rev-vdW-DF2 gives the splitting of surface-bound TiCl₄ into surface-bound TiCl₃ and one chlorine adatom on the Si termination of C54-TiSi₂(111) precovered with CH₃ at an areal density of 8.8 nm⁻² (1.36 nm² of surface per periodic cell) (remark: this method missed its lab check on clean surfaces' barriers; the surface itself rearranges; an adsorbed state may be short-lived; may include a further rebuilding of the surface) an activation barrier from the adsorbed reactant of 1.65 eV.
RPBE//rev-vdW-DF2 predicts that Cu–CH₃CH(CH₂)CH₃ bond cleavage in Cu(CH₃CH(CH₂)CH₃)*, giving Cu* and CH₃CH(CH₂)CH₃*, on Al/Cu-terminated η2-CuAl(001) (axes b < c < a) has an activation barrier from the adsorbed reactant of 0.71 eV.
rev-vdW-DF2 gives the reaction Ru(C2H5)Cp(CO)* → Ru(C2H5)(CO)* + (Cp)* on Ru(10-11) (remark: this method missed its lab check; a bond is so stretched that an adsorbate may be little more than its pieces; only an estimate, as no saddle converged) an activation barrier from the adsorbed reactant of 0.10 eV.
r²SCAN+rVV10//rev-vdW-DF2 gives the reaction MoCl4* → MoCl3* + Cl* on Si-terminated tetragonal MoSi2(112) precovered with 5.6 I per nm² (1.24 nm² cell) (remark: the same calculation in rev-vdW-DF2 missed its lab check on clean surfaces' barriers; the surface itself rearranges; the layer rearranges into a higher form than its reference, and a lower one may exist; the barrier may be too high, as the path starts above the reactants' lowest state; the saddle has no imaginary mode on a rigid slab; the search may have missed a lower arrangement of the layer) an activation barrier from the adsorbed reactant of 0.77 eV.
rev-vdW-DF2 gives the reaction HfCp2(NH)Cl* → HfCp2(NH)* + Cl* on Hf/N-terminated HfN(100) (remark: this method missed its lab check) an activation barrier from the adsorbed reactant of 0.12 eV.
r²SCAN+rVV10//rev-vdW-DF2 predicts that the reaction Sc(N(CH3)2)3* → Sc(CH3NCH2)(N(CH3)2)2* + H* on Al/Sc-terminated Al3Sc(111) precovered with 15.3 Al per nm² (2.03 nm² of surface per periodic cell) (remark: the same calculation in rev-vdW-DF2 missed its lab check on clean surfaces' barriers; the surface itself rearranges; an adsorbed state may be short-lived; the barrier may be far too high, as the path may not begin at the reactant's lowest pose; only an estimate, as no saddle converged) has an activation barrier from the adsorbed reactant of 1.38 eV.
r²SCAN+rVV10//rev-vdW-DF2 gives scission of surface-bound IrCl(CO)₃ into surface-bound IrCl(CO)₂ and CO on Ir(111) predosed with Zn to 15.5 atoms/nm² (1.03 nm² of surface per periodic cell) (remark: the same calculation in rev-vdW-DF2 missed its lab check on clean surfaces' barriers; it may split as it lands; the barrier may be too high, as the path starts above the reactants' lowest state; the path may rise further; only an estimate, as no saddle converged; further bonds break past the saddle) an activation barrier from the adsorbed reactant of 1.61 eV.
optB88-vdW//rev-vdW-DF2 gives the reaction SiH3CH3* → CH3* + SiH3* on Co/Si-terminated CoSi(100) precovered with 4.3 PF3 per nm² (1.17 nm² cell) (remark: the same calculation in rev-vdW-DF2 missed its lab check on clean surfaces' barriers) an activation barrier from the adsorbed reactant of 1.49 eV, a reverse activation barrier from the separately adsorbed products of 1.25 eV and an energy of the transition state relative to the gas-phase reactant of 0.34 eV.
RPBE//rev-vdW-DF2 gives the decomposition of surface-bound Al(C₂H₅)₂Cl to surface-bound Al(C₂H₅)Cl and C₂H₅ on aluminum-terminated NiAl(100) an activation barrier from the adsorbed reactant of 0.17 eV and an energy of the transition state relative to the gas-phase reactant of -0.79 eV.
rev-vdW-DF2 predicts that SiH₂N(CH₃)₂(ads) → SiHN(CH₃)₂(ads) + H(ads) on CoSi₂(110) with mixed Co/Si termination (remark: this method missed its lab check) has an activation barrier from the adsorbed reactant of 0.11 eV.
r²SCAN+rVV10//rev-vdW-DF2 predicts that CH₂N* → CH₂* + N* on the Al-terminated Ni₂Al₃(101̄1) surface (remark: the same calculation in rev-vdW-DF2 missed its lab check; a structure isn't fully relaxed) has an activation barrier from the adsorbed reactant of 0.97 eV.
r²SCAN+rVV10//rev-vdW-DF2 gives the loss of one H atom from adsorbed HCOO to the Pt(111) surface, leaving CO₂* and H* (remark: the same calculation in rev-vdW-DF2 missed its lab check) an activation barrier from the adsorbed reactant of 1.06 eV.